Calculated properties

According to r2SCAN+D3(BJ)-ATM, the neutral tantalum vacancy (site 1 of 2) in Ta2YLaO8 [C2] (24-atom simulation cell) has a total spin magnetic moment of the cell of 1 μ_B and a maximum local spin moment of 0.299 μ_B.